[DD-PBE0 on HSE06 geometries] 3C-SiC (F-43m), Mo on Si's site, 3C polytype, charge +1, spin 1/2, about D2d symmetry: total carbon spin population = 0.09 electrons, total molybdenum spin population = 0.76 electrons, total silicon spin population = 0.14 electrons
[DD-PBE0 on HSE06 geometries] diamond (C), O-Ge pair (OC–GeC), charge state -1, total spin 1/2, approximate point group C1: total carbon spin population = 0.90 electrons, total germanium spin population = 0.00 electrons, total oxygen spin population = 0.10 electrons
[HSE06 hybrid DFT] diamond-cubic Ge (Fd-3m), C on Ge's site next to N on Ge's site, at the measured lattice, charge -2, spin 1/2, about C1 symmetry (remark: probably depends on the cell's size): total carbon spin population = 0.00 electrons, total germanium spin population = 1.00 electrons, total nitrogen spin population = 0.00 electrons
[DD-PBE0 on HSE06 geometries] ordered Hf0.5Zr0.5O2 (Pc), C-C pair (CO–CO), polar orthorhombic, alternating Hf and Zr (001) layers, -1 charge state, spin 1/2, occupying the O site coordinated by 2 Hf and 2 Zr (average distance 2.19 Å) and the O site coordinated by 2 Hf and 2 Zr (average distance 2.19 Å), near-C1 point symmetry (remark: this charge is never the stable one): total carbon spin population = 0.60 electrons, total hafnium spin population = 0.24 electrons, total oxygen spin population = 0.14 electrons, total zirconium spin population = 0.02 electrons
[PBEsol on HSE06 geometries] ferroelectric orthorhombic HfO2, vacancy-C pair (VO–CO), S = 1/2 center of charge +1 and roughly C1 symmetry, on one O site coordinated by 4 Hf at 2.18 Å on average and another by 4 Hf at 2.18 Å on average (remark: this charge is never the stable one; the electron may be partly the host's own): total carbon spin population = 0.63 electrons, total hafnium spin population = 0.12 electrons, total oxygen spin population = 0.25 electrons
[HSE06 hybrid DFT] bixbyite In2O3 (Ia-3), C on O's site next to Ga on In's site, charge +3, spin 1/2, on the In site with 6 O at a mean 2.19 Å, about C1 symmetry (remark: probably depends on the cell's size): total carbon spin population = 0.03 electrons, total gallium spin population = 0.03 electrons, total indium spin population = 0.45 electrons, total oxygen spin population = 0.49 electrons
[r2SCAN on HSE06 geometries] baddeleyite (ZrO2), Ge-C pair (GeZr–CO), q = -1, S = 1/2, 4-fold coordinated O site with a mean Zr–O distance of 2.21 Å, approximate C1 symmetry (remark: this charge is never the stable one): total carbon spin population = 0.72 electrons, total germanium spin population = 0.00 electrons, total oxygen spin population = 0.18 electrons, total zirconium spin population = 0.10 electrons
[PBEsol on HSE06 geometries] α-quartz SiO2, Hf-C pair (HfSi–CSi), charge state +1, total spin 1/2, approximate point group C1: total carbon spin population = 0.00 electrons, total hafnium spin population = 0.00 electrons, total oxygen spin population = 1.01 electrons, total silicon spin population = -0.01 electrons